At the r2SCAN meta-GGA level, a hydrogen interstitial adjacent to a hydrogen interstitial (H_i–H_i) in sapphire (aluminum(III) oxide) (charge +2, C1 symmetry, local vibrational mode: the 4th highest of 6, a bend or wag of H across its bond to O) shows a fraction of the mode's kinetic energy on the other of the two defect H atoms of 0.86, a KE(H)/KE(mode) for one of the defect's two H atoms of 0.08, a fraction of the mode's kinetic energy on one O atom 0.99 Å from the defect H atom of 0.03 and a polar angle θ of the displacement relative to c (other H of the two in the defect) of 55 deg.